Calculated properties

substitutional F at the O site in a-InGaZnO with In:Ga:Zn = 1:3:6 | r2SCAN meta-GGA (remark: a learned potential made the glass; not checked against measurements; some of its traps are shallow in r2SCAN, and may ionise in a larger cell) | σ of ε(+1/-1) over sites: 0.16 eV